r²SCAN with semicore states predicts that a Zn atom (bonded to 4 O at 1.93 to 2.06 Å) in amorphous gallium-zinc oxide (1:2 Ga:Zn) (sample 4, generated by quenching, no defect introduced) (remark: such values missed their lab check; a learned potential made the glass; the sign means little, as η is near 1) has a C_Q (e²qQ/h) of ⁶⁷Zn of -18.8 MHz.
LAK on r²SCAN geometries gives a Zn atom (bonded to 5 O; 3.48 Å from the defect) at interstitial H (charge -1; as H on metal; nearest metals Zn at 1.6 Å, Ga at 1.8 Å, Zn at 2.4 Å, Ga at 3.0 Å and Zn at 3.1 Å) in amorphous gallium-zinc oxide (1:1 Ga:Zn) (remark: such values missed their lab check; a learned potential made the glass; usually not the lowest form at this charge) a C_Q (e²qQ/h) of ⁶⁷Zn of -21.1 MHz.